With r²SCAN, we obtain for YCu4Be [P-6m2, hexagonal] a r2SCAN plasma frequency of 5.96 eV, an electrical resistivity of a square nanowire 8 nm wide at 300 K (r2SCAN) of 17.3 μΩ cm, a Ziman resistivity ρe-ph at T = 77 K (r²SCAN) of 2.69 μΩ cm, an electron transport lifetime τtr at 300 K (Drude model, r2SCAN) of 8.6 fs, a phonon-limited temperature coefficient of resistivity α (r2SCAN, 300 K) of 0.367 % per K and a ratio of the largest to the smallest principal resistivity calculated with r2SCAN of 1.56.
With r²SCAN, we obtain for Hf2Ir6B [Fm-3m, cubic] a bulk elastic modulus of 300 GPa.